DFT results

Formula & Symmetry & Case & Method & Remark & Result \\
\hline
Zn$_{2}$GaPN$_{4}$(100) surface & I$\bar{4}$ & 11.1 Å slab & HSE06 & doubtful: it includes the strain energy of another functional's geometry & γ$_{surf}$ 2.89 J/m^2 \\
TaNb$_{2}$Al(110) surface & P4/mmm & 4.8 Å slab & PBEsol & - & density of states within about 0.2 eV of the Fermi energy 1.301 states/eV per atom \\